DFT-HSE06 run on Sr4BiMoH4 [Cmmm] (remark: doubtful: the cell and its end members may not have kept one structure) finished: Sr2BiH2–Sr2MoH2 mixing energy (I4/mmm endmembers as reference) = -46.81 meV/atom